Computed values

* tetragonal NbTaTi2C4 [P4mm], hafnium atom occupying a titanium lattice site (Hf_Ti) (site 1 of 2), 1 in 8: r2SCAN-L (remark: doubtful: it includes the strain energy of another functional's geometry) energy of substitution 0.05 eV
* (10-10) trigonal Cs2Sb2Al2O7 surface [P-3m1], 9.9 Å film: HSE06 hybrid DFT ionization potential (IP) 4.37 eV
* monoclinic Sn2Pt7Ba3 [C2/m], neutral interstitial carbon atom (C_i), 36-atom cell: r2SCAN+SOC electronic DOS in a window of about ±0.4 eV centered on the Fermi energy 0.379 states/eV per atom
* orthorhombic VCl2I [Cmcm]: rVV10 average volume per atom 27.9 Å3/atom
* cubic NiIrSi [F-43m], gallium atom occupying a silicon lattice site (Ga_Si), 1 in 8: DFT-LDA (remark: doubtful: it includes the strain energy of another functional's geometry) energy of substitution 1.84 eV
* (10-10) trigonal PdPt2Te6 surface [P-31m], 12.1 Å film: DFT (PBEsol) surface energy σ 0.89 J m⁻²
* Pt4S3Se5, neutral vacancy on the sulfur sublattice (V_S) (site 2 of 3) in a sheet, 36-atom cell, from the pure elements: DFT (PBEsol) ΔEf 2.16 eV
* TiW3 [Fm-3m], (110) surface, 6.7 Å film: EAM (force field) surface energy σ 2.17 J m⁻²